Computed values

r2SCAN gives an O atom (bonded to 1 In and 2 Ga at 1.85 to 2.11 Å) in amorphous In-Ga oxide (In:Ga = 1:1) (defect-free, quenched sample 7) (remark: such values missed their lab check; a learned potential made the glass) a quadrupole coupling C_Q of ¹⁷O of 6.15 MHz and a field-gradient asymmetry η of 0.28. r²SCAN molecular dynamics gives one impact of a neutral 50 eV Ar atom on hydroxylated m-HfO<sub>2</sub> (-111) bearing 2.3 on-top and 2.3 bridge-bonded OH/nm², after replacement of OH by F at 4.6/nm² (θ = 0°, impact point 0.1 Å from the uppermost Hf atom, impact parameter 1.88 Å to an F at +0.6 Å and 0.10 Å to an Hf at −0.4 Å relative to the top, T<sub>s</sub> = 0 K) (remark: not checked against measurements; the pseudopotentials make the closest collision's repulsion too high; one trajectory, not a mean) a kinetic energy of the reflected Ar of 21.66 eV, a share of its energy that the reflected Ar keeps of 43.3 %, an exit angle of the reflected Ar (from the normal) of 9 degrees and a scattering angle of the reflected Ar (from its incident direction) of 171 degrees. ωB97M-V//ωB97X-D3(BJ) gives gaseous Zr(SiMe3)(OMe)3 (name: trimethoxo(trimethylsilyl)zirconium) a share of the orbital emptied by vertical ionization that lies outside the free atoms' occupied shells of 4 % and a root-mean-square radius of the orbital emptied by vertical ionization of 1.9 Å. r²SCAN+rVV10 gives the band of the C-C stretch of CH bonded to two C and Pt (mixed with the bend of CH bonded to two C and Pt; the 2nd highest in wavenumber of 3 such; 2 modes per cell) at the reacting site after the step Pt(MeCp)Me3 → Pt(MeCp)Me2* + Me* on Ru(0001) with 0.25 ML of O in hcp hollows, (2×2) (lateral cell size 1.0 nm²) (remark: not checked against measurements; the product may have lower forms) an infrared intensity (per cell, field normal to the surface) of 1.7 km/mol. HSE06 on r²SCAN+rVV10 geometries predicts that polar orthorhombic (Pca21) HfO2 with Y on 6.25% of the cation sites and Nb on 6.25% of the cation sites (clamped to the polar phase's (001) plane at 0% biaxial strain, in its own lowest orientation, one quasi-random Hf28Y2Nb2O64 cell) (remark: not checked against measurements) has an energy relative to the polar Pca21 film of 0.0 meV per formula unit. r²SCAN-D4//ωB97X-D3(BJ) gives the protonolysis channel of the gas-phase AlCl3 + CH3C(O)OH reaction leading to Al(CH3C(O)O)Cl2 + HCl a reaction enthalpy at 298 K of -70.3 kJ/mol. HSE06 on r²SCAN geometries gives an O atom (bonded to 3 Ga; 3.35 Å from the defect) at an O vacancy holding one H (charge +1; as H on metal; the missing O was bonded to 3 Ga; nearest metals Ga at 1.9 Å, Ga at 2.0 Å, Ga at 2.4 Å, Ga at 2.8 Å and Ga at 3.6 Å) in amorphous Ga<sub>2</sub>O<sub>3</sub> (remark: such values missed their lab check; a learned potential made the glass) a quadrupole coupling C_Q of ¹⁷O of 5.96 MHz. DD-PBE0 on HSE06 geometries predicts that C on N's site next to C on N's site in wurtzite AlN (P63mc) (charge +3, spin 1/2, about Cs symmetry, nucleus: Al with 4 N at 1.87 to 1.91 Å, 3.8 Å from the atom with the most spin, mean of 2 alike) (remark: the isotropic part lacks core polarization) has an isotropic ²⁷Al hyperfine coupling a of 4.76 MHz and an axial ²⁷Al hyperfine coupling b (A∥ = a + 2b) of 0.41 MHz.